r2SCAN ΔSCF run on Si, Al–S defect pair (Al_Si–S_Si), charge +1, atom: S with 3 Si at 2.39 Å and 1 Al at 2.49 Å, part of the defect (remark: such values missed their lab check, which had only other elements; one k-point can split like atoms by about 0.3 eV) finished: initial-state contribution to the S 2p core-level shift relative to substitutional S on the Si site in charge state 0 = 0.75 eV